Within Tersoff (force field), wurtzite SiGe (P63mc) is found to have an energy difference ΔE with respect to the Pm phase of 0.68 meV/atom. Within LAK, PtAu (R-3m) (remark: doubtful: it includes the strain energy of another functional's geometry) is found to have an energy difference ΔE with respect to the Pm phase of -33.86 meV/atom. NbTaK2O6 (P4/mmm, #123) was studied in MACE-MPA-0 (machine-learned potential), where its energy difference ΔE with respect to the Pm phase equals 3.78 meV/atom.